DFT results

According to hybrid DFT (HSE06), Cu5Si in P-62m (uniaxial [11-20] strain of -3%) has an electronic DOS in a window of about ±0.2 eV centered on the Fermi energy of 0.215 states/eV per atom, a strain energy of 0.836 meV per atom and a σ (uniaxial, tension positive) of -1.184 GPa.
At the HSE12s level, HfTiPd2W2 in Imm2 (uniaxial [010] strain of +2.25%) shows an electronic DOS in a window of about ±0.2 eV centered on the Fermi energy of 0.633 states/eV per atom, a strain energy of 7.144 meV per atom and a σ (uniaxial, tension positive) of 5.569 GPa.
According to AM05, Ga3NSb2 in I-4m2 has an electronic DOS in a window of about ±0.2 eV centered on the Fermi energy of 0.280 states/eV per atom.
According to DFT-LDA, WC-type TaC in P-6m2 (+3.38% shear strain between [11-20] and [1-100]) has an electronic DOS in a window of about ±0.2 eV centered on the Fermi energy of 0.788 states/eV per atom, a ⟨vF⟩ of 3.839 10⁵ m/s, a strain energy of 7.076 meV per atom and a shear stress of 5.943 GPa.
At the DFT (PBEsol) level, SiB in R3m (with the lattice vectors of AlB) shows an electronic DOS in a window of about ±0.2 eV centered on the Fermi energy of 0.262 states/eV per atom, a ⟨vF⟩ of 12.69 10⁵ m/s, an isotropically averaged Drude plasma energy of 10.54 eV, a Drude plasma frequency for light polarized in the basal plane of 10.24 eV, a free-carrier plasma energy in the c direction of 11.11 eV and an orientationally averaged ρλ figure of merit of 6.133 10⁻¹⁶ Ω m².
At the DFT (PBEsol) level, SrPtAs in P-6m2 shows an electronic DOS in a window of about ±0.2 eV centered on the Fermi energy of 0.492 states/eV per atom, a ⟨vF⟩ of 5.856 10⁵ m/s, an isotropically averaged Drude plasma energy of 4.778 eV, a Drude plasma frequency for light polarized in the basal plane of 5.630 eV, a free-carrier plasma energy in the c direction of 2.260 eV and an orientationally averaged ρλ figure of merit of 14.90 10⁻¹⁶ Ω m².
At the hybrid DFT (HSE06) level, AuIn2Ga in R3m shows an electronic DOS in a window of about ±0.2 eV centered on the Fermi energy of 0.304 states/eV per atom and a ⟨vF⟩ of 12.30 10⁵ m/s.
According to optB86b-vdW, MgPb2Sn2Se5 in R3m has an electronic DOS in a window of about ±0.2 eV centered on the Fermi energy of 0.017 states/eV per atom.